First-principles data

## wurtzite GaN in P63mc, Pd on Ga's site, in its lowest form at each charge
HSE results
remark: not checked against measurements
change in formation energy at a hydrostatic volume change of -1.5% (charge 0): 100 meV
change in formation energy at a hydrostatic volume change of +1.5% (charge 0): -97 meV
change in formation energy at -2% biaxial strain in the (001) plane (charge 0): 182 meV
change in formation energy at +2% biaxial strain in the (001) plane (charge 0): -198 meV
change in formation energy at -1% strain under uniaxial stress along [100] in the most favourable orientation (charge 0): 31 meV
change in formation energy at +1% strain under uniaxial stress along [100] in the most favourable orientation (charge 0): -34 meV

## CaF2-type nickel disilicide, Sc_Ni
GGA-PBEsol results
remark: not checked against measurements
change in formation energy at a hydrostatic volume change of -1.5%: 300 meV
change in formation energy at a hydrostatic volume change of +1.5%: -293 meV
change in formation energy at -2% biaxial strain in the (001) plane: 276 meV
change in formation energy at +2% biaxial strain in the (001) plane: -169 meV
change in formation energy at -1% strain under uniaxial stress along [100]: 40 meV
change in formation energy at +1% strain under uniaxial stress along [100]: -27 meV

## beta-trisilicon tetranitride, O_i-O_N associate, minimum-energy configuration at every charge state
HSE results
remark: not checked against measurements
change in formation energy at a hydrostatic volume change of -1.5% (charge -1, Fermi level at the valence band top): 41 meV
change in formation energy at a hydrostatic volume change of +1.5% (charge -1, Fermi level at the valence band top): -54 meV
change in formation energy at -2% biaxial strain in the (001) plane (charge -1, Fermi level at the valence band top): 118 meV
change in formation energy at -1% strain under uniaxial stress along [100] in the most favourable orientation (charge -1, Fermi level at the valence band top): -64 meV
change in formation energy at +1% strain under uniaxial stress along [100] in the most favourable orientation (charge -1, Fermi level at the valence band top): -140 meV

## zinc-blende SiGe in F-43m, vacancy of Ge next to interstitial F, an ordered alloy, in its lowest form at each charge
HSE results
remark: not checked against measurements
change in formation energy at a hydrostatic volume change of -1.5% (charge -2, Fermi level at the valence band top): -32 meV
change in formation energy at a hydrostatic volume change of +1.5% (charge -2, Fermi level at the valence band top): 15 meV
change in formation energy at -1% strain under uniaxial stress along [110] in the most favourable orientation (charge -2, Fermi level at the valence band top): -249 meV
change in formation energy at +1% strain under uniaxial stress along [110] in the most favourable orientation (charge -2, Fermi level at the valence band top): -123 meV